crystal; symmetry; system; theory; remark; total energy with respect to the P4/nmm structure [meV/atom]
ReO3-type tungstia; -; -; WC; doubtful: it includes the strain energy of another functional's geometry; 21.43
bismuthyl fluoride; Fddd; -; DFT (LDA); -; 26.78
WS3; Pm-3m; -; PET-MAD-S 1.6 (machine-learned potential); doubtful: it includes the strain energy of another functional's geometry; 50.59
AgI; F-43m; started as I-4m2; DFT (LDA); doubtful: it includes the strain energy of another functional's geometry; 9.39